DFT results

HSE06 predicts that arsenic at the sulfur position (site 2 of 3) in Cu2ZnSnS3Se [P1, triclinic] (1 in 12) (remark: doubtful: a missing or small moment may come from starting with too little spin, or none) has a calculated energy separation between the highest filled and lowest empty states of 0.000 eV.